{"compound": "zinc-blende carborundum", "system": "La on the Si site (La_{Si}), -1 charge state, excluding phonon scattering by free carriers", "method": "HSE06 (partly with r²SCAN force constants) + T-matrix and Boltzmann transport", "remark": "the same calculation in r2SCAN missed its lab check on dopants that give free carriers; the defect's scattering is probably a little low; may not be converged in the phonon mesh; from a small supercell, whose images affect the defect strongly", "defect concentration for a 10% reduction in lattice thermal conductivity at 300 K [cm^-3]": 2e+18, "defect concentration for a 50% reduction in lattice thermal conductivity at 300 K [cm^-3]": 3.5e+19}
{"compound": "alpha-aluminum(III) oxide", "system": "Nb on the Al site (Nb_{Al}), isotropic average, -1 charge state, 3 unpaired spins, electron-phonon scattering not included", "method": "HSE06 (partly with r²SCAN force constants) + T-matrix and Boltzmann transport", "remark": "the same calculation in r2SCAN missed its lab check on dopants that give free carriers; the defect's scattering is probably a little low; leaves out scattering by the defect's spin or reorientation", "defect concentration for a 10% reduction in lattice thermal conductivity at 300 K [cm^-3]": 2.3e+19, "defect concentration for a 50% reduction in lattice thermal conductivity at 300 K [cm^-3]": 4e+20}
{"compound": "monoclinic HfO2", "space_group": "P21/c", "system": "Sn on Hf's site, charge -2, no free-carrier scattering, averaged over directions", "method": "PBEsol (partly with r²SCAN force constants) + T-matrix and Boltzmann transport", "remark": "the same calculation in r2SCAN missed its lab check on dopants that give free carriers; the defect's scattering is probably a little low; the host's anharmonic force constants fit less well than usual", "defect concentration for a 10% reduction in lattice thermal conductivity at 300 K [cm^-3]": 5.4e+19, "defect concentration for a 50% reduction in lattice thermal conductivity at 300 K [cm^-3]": 7.6e+20}
{"compound": "rhombohedral ZnInGaO4 (IGZO)", "space_group": "R3m", "system": "Mg on the Zn site (Mg_{Zn}), ordered structure, neutral defect, directionally averaged", "method": "r²SCAN + T-matrix and Boltzmann transport", "remark": "this method missed its lab check; the real, disordered material conducts heat much less well", "defect concentration for a 10% reduction in lattice thermal conductivity at 300 K [cm^-3]": 2.1e+20}
{"compound": "zinc-blende AlAs", "space_group": "F-43m", "system": "interstitial Mg, charge +2, no free-carrier scattering", "method": "HSE06 (partly with r²SCAN force constants) + T-matrix and Boltzmann transport", "remark": "the same calculation in r2SCAN missed its lab check on dopants that give free carriers; the defect's scattering is probably a little low", "defect concentration for a 10% reduction in lattice thermal conductivity at 300 K [cm^-3]": 6.9e+18, "defect concentration for a 50% reduction in lattice thermal conductivity at 300 K [cm^-3]": 1.2e+20}
{"compound": "wurtzite aluminium nitride", "system": "Mn on the Al site (Mn_{Al}), isotropic average, -1 charge state, 5 unpaired spins, electron-phonon scattering not included", "method": "r²SCAN + T-matrix and Boltzmann transport", "remark": "this method missed its lab check on dopants that give free carriers; the defect's scattering is probably a little low; leaves out scattering by the defect's spin or reorientation", "defect concentration for a 10% reduction in lattice thermal conductivity at 300 K [cm^-3]": 5.5e+18, "defect concentration for a 50% reduction in lattice thermal conductivity at 300 K [cm^-3]": 9.8e+19}
{"compound": "MgO", "space_group": "Fm-3m", "system": "Bi on Mg's site, charge +1, no free-carrier scattering", "method": "PBEsol (partly with r²SCAN force constants) + T-matrix and Boltzmann transport", "remark": "the same calculation in r2SCAN missed its lab check on dopants that give free carriers; the defect's scattering is probably a little low", "defect concentration for a 10% reduction in lattice thermal conductivity at 300 K [cm^-3]": 1.1e+19, "defect concentration for a 50% reduction in lattice thermal conductivity at 300 K [cm^-3]": 1.7e+20}
{"compound": "zinc-blende gallium monoarsenide", "system": "Mo on the Ga site (Mo_{Ga}), q = +1, 2 unpaired spins, without phonon-carrier scattering", "method": "PBEsol (partly with r²SCAN force constants) + T-matrix and Boltzmann transport", "remark": "the same calculation in r2SCAN missed its lab check on dopants that give free carriers; the defect's scattering is probably a little low; leaves out scattering by the defect's spin or reorientation; from a small supercell, whose images affect the defect strongly", "defect concentration for a 10% reduction in lattice thermal conductivity at 300 K [cm^-3]": 2.2e+19, "defect concentration for a 50% reduction in lattice thermal conductivity at 300 K [cm^-3]": 3.5e+20}
{"compound": "cubic C (carbon)", "space_group": "Fd-3m", "system": "substitutional Na atom (Na_{C}), q = +1, 2 unpaired spins, without phonon-carrier scattering", "method": "PBEsol (partly with r²SCAN force constants) + T-matrix and Boltzmann transport", "remark": "the same calculation in r2SCAN missed its lab check on dopants that give free carriers; leaves out scattering by the defect's spin or reorientation; rough, as its spin state depends on the k-points; sensitive to a small gap between the defect's levels", "defect concentration for a 10% reduction in lattice thermal conductivity at 300 K [cm^-3]": 1.4e+18, "defect concentration for a 50% reduction in lattice thermal conductivity at 300 K [cm^-3]": 2.2e+19}
{"compound": "InP", "system": "erbium incorporated on the indium sublattice, zero net charge", "method": "PBEsol (partly with r²SCAN force constants) + T-matrix and Boltzmann transport", "remark": "the same calculation in r2SCAN missed its lab check", "defect concentration for a 10% reduction in lattice thermal conductivity at 300 K [cm^-3]": 1.8e+18, "defect concentration for a 50% reduction in lattice thermal conductivity at 300 K [cm^-3]": 4.5e+19}
{"compound": "wurtzite gallium mononitride", "system": "Mn on the Ga site (Mn_{Ga}), isotropic average, -1 charge state, 5 unpaired spins, electron-phonon scattering not included", "method": "HSE06 (partly with r²SCAN force constants) + T-matrix and Boltzmann transport", "remark": "the same calculation in r2SCAN missed its lab check on dopants that give free carriers; the defect's scattering is probably a little low; leaves out scattering by the defect's spin or reorientation", "defect concentration for a 10% reduction in lattice thermal conductivity at 300 K [cm^-3]": 2.9e+19, "defect concentration for a 50% reduction in lattice thermal conductivity at 300 K [cm^-3]": 4e+20}
{"compound": "diamond-cubic Ge", "space_group": "Fd-3m", "system": "Rh on Ge's site, charge -1, no free-carrier scattering", "method": "HSE06 (partly with r²SCAN force constants) + T-matrix and Boltzmann transport", "remark": "the same calculation in r2SCAN missed its lab check on dopants that give free carriers; rough, as its electronic state depends on the k-points; rough, as an atom is too loosely held to be harmonic; the force constants are rough", "defect concentration for a 10% reduction in lattice thermal conductivity at 300 K [cm^-3]": 6.2e+17, "defect concentration for a 50% reduction in lattice thermal conductivity at 300 K [cm^-3]": 3e+19}
{"compound": "cubic boron monoarsenide", "space_group": "F-43m", "system": "Ni on the B site (Ni_{B}), q = -1, 2 unpaired spins, without phonon-carrier scattering", "method": "HSE06 (partly with r²SCAN force constants) + T-matrix and Boltzmann transport", "remark": "the same calculation in r2SCAN missed its lab check on dopants that give free carriers; leaves out scattering by the defect's spin or reorientation; from a small supercell, whose images affect the defect strongly; rough, as an atom is too loosely held to be harmonic", "defect concentration for a 10% reduction in lattice thermal conductivity at 300 K [cm^-3]": 3.3e+17, "defect concentration for a 50% reduction in lattice thermal conductivity at 300 K [cm^-3]": 3.5e+18}
{"compound": "β-trisilicon tetranitride", "system": "O on the N site (O_{N}), N site at Wyckoff 2c (3-fold axis), q = -1, without phonon–carrier scattering, orientational average", "method": "r²SCAN + T-matrix and Boltzmann transport", "remark": "this method missed its lab check on dopants that give free carriers; the defect's scattering is probably a little low; this method makes the pure crystal's conductivity far too high; a defect's relative effect may be much too large", "defect concentration for a 10% reduction in lattice thermal conductivity at 300 K [cm^-3]": 8.5e+18, "defect concentration for a 50% reduction in lattice thermal conductivity at 300 K [cm^-3]": 1.4e+20}
{"compound": "zinc-blende GeSi", "system": "C on the Si site (C_{Si}), modeled as ordered, uncharged defect", "method": "PBEsol (partly with r²SCAN force constants) + T-matrix and Boltzmann transport", "remark": "the same calculation in r2SCAN missed its lab check; the real, disordered material conducts heat much less well", "defect concentration for a 10% reduction in lattice thermal conductivity at 300 K [cm^-3]": 2e+19, "defect concentration for a 50% reduction in lattice thermal conductivity at 300 K [cm^-3]": 4.1e+20}
{"compound": "wurtzite indium mononitride", "space_group": "P6_3mc", "system": "Sb on the In site (Sb_{In}), charge state +2, free-carrier scattering neglected, directionally averaged", "method": "PBEsol (partly with r²SCAN force constants) + T-matrix and Boltzmann transport", "remark": "the same calculation in r2SCAN missed its lab check on dopants that give free carriers; the defect's scattering is probably a little low; the host's gap nearly or wholly closes in this functional", "defect concentration for a 10% reduction in lattice thermal conductivity at 300 K [cm^-3]": 1.8e+19, "defect concentration for a 50% reduction in lattice thermal conductivity at 300 K [cm^-3]": 3e+20}
{"compound": "wurtzite zinc monoxide", "space_group": "P6_3mc", "system": "N on the O site (N_{O}), charge state -1, free-carrier scattering neglected, directionally averaged", "method": "PBEsol (partly with r²SCAN force constants) + T-matrix and Boltzmann transport", "remark": "the same calculation in r2SCAN missed its lab check on dopants that give free carriers; the defect's scattering is probably a little low", "defect concentration for a 10% reduction in lattice thermal conductivity at 300 K [cm^-3]": 2.1e+20}
{"compound": "diamond cubic Si", "space_group": "Fd-3m", "system": "I on Si's site, charge +1, no free-carrier scattering", "method": "r²SCAN + T-matrix and Boltzmann transport", "remark": "this method missed its lab check on dopants that give free carriers; rough, as its electronic state depends on the k-points", "defect concentration for a 10% reduction in lattice thermal conductivity at 300 K [cm^-3]": 1.8e+18, "defect concentration for a 50% reduction in lattice thermal conductivity at 300 K [cm^-3]": 3.8e+19}
{"compound": "zinc-blende gallium monophosphide", "space_group": "F-43m", "system": "F on the P site (F_{P}), F relaxes away from the ideal site, net defect charge +2, phonon scattering by carriers not included", "method": "r²SCAN + T-matrix and Boltzmann transport", "remark": "this method missed its lab check on dopants that give free carriers; the defect's scattering is probably a little low", "defect concentration for a 10% reduction in lattice thermal conductivity at 300 K [cm^-3]": 1e+18, "defect concentration for a 50% reduction in lattice thermal conductivity at 300 K [cm^-3]": 1.9e+19}